We ran binary-encounter-Bethe (BEB) theory on Hartree-Fock orbitals with an ωB97M-V threshold on gaseous GeBr2 (name: dibromogermylene) (remark: not checked against measurements) and found that its peak total electron-impact ionization cross section is 11.5 Å² and its electron energy at the peak of the ionization cross section is 58 eV.
We ran binary-encounter-Bethe (BEB) theory on Hartree-Fock orbitals with an ωB97M-V threshold on gaseous IrCp(CO) (name: carbonyl(cyclopentadienyl)iridium) (remark: not checked against measurements; Hartree-Fock's electronic state may differ from DFT's; a ground state's spin is unsure) and found that its peak total electron-impact ionization cross section is 18.7 Å² and its electron energy at the peak of the ionization cross section is 78 eV.
We ran binary-encounter-Bethe (BEB) theory on Hartree-Fock orbitals with an ωB97M-V threshold on gaseous AsPhCl2 (name: dichloro(phenyl)arsine) (remark: not checked against measurements) and found that its peak total electron-impact ionization cross section is 21.5 Å² and its electron energy at the peak of the ionization cross section is 72 eV.
We ran binary-encounter-Bethe (BEB) theory on Hartree-Fock orbitals with an ωB97M-V threshold on gaseous Ta(NtBu)Br (name: bromo(tert-butylimido)tantalum) (remark: not checked against measurements; Hartree-Fock's electronic state may differ from DFT's; a ground state's spin is unsure; spin-contaminated) and found that its peak total electron-impact ionization cross section is 21.7 Å² and its electron energy at the peak of the ionization cross section is 69 eV.
When gaseous SnS2 (name: tin disulfide) is calculated with binary-encounter-Bethe (BEB) theory on Hartree-Fock orbitals with an ωB97M-V threshold, the peak total electron-impact ionization cross section is 11.4 Å².
We ran binary-encounter-Bethe (BEB) theory on Hartree-Fock orbitals with an ωB97M-V threshold on gaseous RhOI (name: iodooxorhodium) (remark: not checked against measurements; its ionization threshold is unsure; Hartree-Fock's electronic state may differ from DFT's) and found that its peak total electron-impact ionization cross section is 11.1 Å² and its electron energy at the peak of the ionization cross section is 68 eV.
When gaseous O2 (name: oxygen) is calculated with binary-encounter-Bethe (BEB) theory on Hartree-Fock orbitals with an ωB97M-V threshold (remark: its ionization threshold is unsure), the peak total electron-impact ionization cross section is 2.67 Å².
We ran binary-encounter-Bethe (BEB) theory on Hartree-Fock orbitals with an ωB97M-V threshold on gaseous ZrF2(OH)2 (name: difluorodihydroxozirconium) (remark: not checked against measurements; Hartree-Fock's electronic state may differ from DFT's) and found that its peak total electron-impact ionization cross section is 8.72 Å² and its electron energy at the peak of the ionization cross section is 108 eV.
We ran binary-encounter-Bethe (BEB) theory on Hartree-Fock orbitals with an ωB97M-V threshold on gaseous HfEt(NMe2)3 (name: tris(dimethylamido)(ethyl)hafnium) (remark: not checked against measurements; Hartree-Fock's electronic state may differ from DFT's) and found that its peak total electron-impact ionization cross section is 33.1 Å² and its electron energy at the peak of the ionization cross section is 75 eV.
We ran binary-encounter-Bethe (BEB) theory on Hartree-Fock orbitals with an ωB97M-V threshold on gaseous HfF4(PH3) (name: tetrafluoro(phosphine)hafnium) (remark: not checked against measurements; Hartree-Fock's electronic state may differ from DFT's) and found that its peak total electron-impact ionization cross section is 10.7 Å² and its electron energy at the peak of the ionization cross section is 101 eV.
When gaseous Sn(OMe) (name: methoxotin) is calculated with binary-encounter-Bethe (BEB) theory on Hartree-Fock orbitals with an ωB97M-V threshold (remark: not checked against measurements), the peak total electron-impact ionization cross section is 8.79 Å² and the electron energy at the peak of the ionization cross section is 64 eV.
We ran binary-encounter-Bethe (BEB) theory on Hartree-Fock orbitals with an ωB97M-V threshold on gaseous MoF2Cl2 (name: dichlorodifluoromolybdenum) (remark: not checked against measurements; Hartree-Fock's electronic state may differ from DFT's) and found that its peak total electron-impact ionization cross section is 11.3 Å² and its electron energy at the peak of the ionization cross section is 87 eV.
When gaseous c-Si5H10 (name: cyclopentasilane) is calculated with binary-encounter-Bethe (BEB) theory on Hartree-Fock orbitals with an ωB97M-V threshold, the peak total electron-impact ionization cross section is 20.3 Å².
We ran binary-encounter-Bethe (BEB) theory on Hartree-Fock orbitals with an ωB97M-V threshold on gaseous ZnEt(OEt) (name: ethoxo(ethyl)zinc) (remark: not checked against measurements) and found that its peak total electron-impact ionization cross section is 15.1 Å² and its electron energy at the peak of the ionization cross section is 81 eV.
We ran binary-encounter-Bethe (BEB) theory on Hartree-Fock orbitals with an ωB97M-V threshold on gaseous InFCl (name: chlorofluoroindium) (remark: not checked against measurements) and found that its peak total electron-impact ionization cross section is 7.66 Å² and its electron energy at the peak of the ionization cross section is 84 eV.
When gaseous HfCl4(OMe2) (name: tetrachloro(dimethyl ether)hafnium) is calculated with binary-encounter-Bethe (BEB) theory on Hartree-Fock orbitals with an ωB97M-V threshold (remark: not checked against measurements; Hartree-Fock's electronic state may differ from DFT's), the peak total electron-impact ionization cross section is 22.3 Å² and the electron energy at the peak of the ionization cross section is 75 eV.